Calculated properties

| compound | space group | theory | result |
|---|---|---|---|
| MgIrSn | Pnma | r2SCAN | mean Mg Bader volume 6.8 Å^3; mean Ir Bader volume 29.2 Å^3; mean Sn Bader volume 26.0 Å^3 |
| Ga(SO4)(OH) | C2/c | r2SCAN | mean Ga Bader volume 6.8 Å^3; mean H Bader volume 1.8 Å^3; mean S Bader volume 3.3 Å^3; mean O Bader volume 13.9 Å^3 |